First-principles data

Q: What does r²SCAN+rVV10 give for an As-for-Se substitution (As(Se)) in HfSSe (P-6m2) (sublattice concentration 1/8) (remark: doubtful: it includes the strain energy of another functional's geometry)?
A: The substitution energy is 2.1 eV.

Q: What does r2SCAN give for La4Zr3O12 (R-3)?
A: The volume is 14 Å³ per atom.

Q: What does PBEsol give for the (11-20) facet of CdZn4S5 (cadmium zinc sulfide) (R3m) (7.7 Å thick film)?
A: The electron affinity is 3.8 eV.

Measurements on SnO (P4/nmm) find an electron affinity of 3.8 eV (printed film about 4 nm thick, UPS).
Q: What does rev-vdW-DF2 give for a sheet of SnO (Pmn21) (4 layers)?
A: The electron affinity is 3.5 eV.